First-principles data

We ran r2SCAN+SOC on SnIn₂AgAu₂ [P-4m2] ((001) biaxial strain, ε = -2.25%) and found that its V/N is 22.8 Å³/atom.